Formula; Space group; Functional; Remark; Result; experiment
VFe3; Fm-3m; DFT (r2SCAN); -; formation energy -0.10 eV/atom; -
Ca2RhH5; I4mm; DFT (r2SCAN); -; total magnetic moment per atom 0.00 μB/atom; -
KGeON; Pca21; DFT (r2SCAN); -; V/N 15.2 Å³ per atom; -
Sr2RhNbO6; P21/c; DFT-PBE; -; theoretical smallest direct gap 1.00 eV; -
TiOSe; Pmmn; DFT-PBE; -; formation energy -2.00 eV/atom; -
HfTa4C3S; P-3m1; the learned potential PET-MAD, at its own relaxed structure and not DFT's; -; "volume after relaxation with a machine learning potential 14.17 Å³ per atom; MLFF-predicted E_form after MLFF relaxation -0.853 eV/atom; MLIP energy above competing phases (MLIP-relaxed structures) 94 meV atom⁻¹"; -
Tm3YC2O2; R3m; DFT (r2SCAN); -; "calculated density 9.28 g/cm³; E_compound − E_competing phases 21 meV atom⁻¹; electronic density of states at the Fermi level N(EF) 0.02 per eV per atom"; -
TlAgF4; I4/mcm; DFT (r2SCAN); -; "calculated density 7.57 g/cm³; E_coh 3.14 eV/atom; electronic density of states at the Fermi level N(EF) 0.13 per eV per atom"; -
Tl2O; R-3m; r2SCAN+rVV10; -; theoretical band gap 0.79 eV; -
Ba4Nb2O9; Cm; DFT (r2SCAN); -; theoretical band gap 3.75 eV; -
Ba2MgMoO6; P-3m1; r2SCAN+U; -; total magnetic moment per atom 0.00 μB/atom; -
TiVSb; P-3m1; DFT-PBE; -; "calculated density 7.02 g/cm³; E_compound − E_competing phases 182 meV atom⁻¹; E_coh 4.64 eV/atom; electronic density of states at the Fermi level N(EF) 0.88 per eV per atom"; -
LaBiOSe2; P4/nmm; HSE06+D3; -; theoretical band gap 0.92 eV; -
RbOH; P21/m; r2SCAN+rVV10; -; V/N 16.2 Å³ per atom; -
Na3Fe2O3N; P21; DFT (r2SCAN); -; total magnetic moment per atom 0.00 μB/atom; -
KNb2O3N; Pmm2; r2SCAN+rVV10; -; "site magnetic moment (max.) 0.33 μ_B; saturation magnetization 0.00 T; ferromagnetic stabilization energy relative to the lowest competing magnetic order -16 meV per magnetic atom"; -
CrPCl8; C2/c; r2SCAN+rVV10; the magnetic order is undecided; "site magnetic moment (max.) 2.66 μ_B; saturation magnetization 0.14 T; ferromagnetic stabilization energy relative to the lowest competing magnetic order 0.0 meV per magnetic atom"; -
Li15Mg2Si3; R-3m; DFT-PBE; -; formation energy -0.17 eV/atom; -
Ta4VO4; Cmmm; DFT-PBE; -; "calculated density 12.47 g/cm³; E_compound − E_competing phases 125 meV atom⁻¹; E_coh 7.26 eV/atom; electronic density of states at the Fermi level N(EF) 0.39 per eV per atom"; -
CaHfO3; R3c; PBE0; -; "theoretical smallest direct gap 7.17 eV; calculated density 6.79 g/cm³; E_compound − E_competing phases 13 meV atom⁻¹"; -
Bi2O2(NO2)Cl; Cmm2; hybrid DFT (HSE06); -; theoretical smallest direct gap 3.26 eV; -
BiCuI4; Imma; r2SCAN+rVV10; -; V/N 36.8 Å³ per atom; -
VB; Fm-3m; DFT-PBE; -; "calculated density 5.23 g/cm³; E_coh 6.25 eV/atom; electronic density of states at the Fermi level N(EF) 0.27 per eV per atom"; VB (orthorhombic, Cmcm): density = 5.6 g/cm³ (theoretical density)
Ba3Co3O8; P21/m; r2SCAN+U; -; formation energy -2.00 eV/atom; -